Computed values

* silanol-terminated SiO2 (α-cristobalite, (101) face) with 4.9 single ≡Si–OH sites per nm², O atom (in C4H8O; bonded to C, and to Si of the surface) of reacted butanal (turned into C4H9O2 (with OH from the slab, on Si)), at a coverage of 0.61/nm²: r2SCAN+rVV10 (remark: other products may be lower) bond length d(O-C) 1.42 Å, distance from adsorbate O to the bonded surface Si atom 1.61 Å, height above the topmost non-hydrogen atom of the adsorbate-free surface -0.5 Å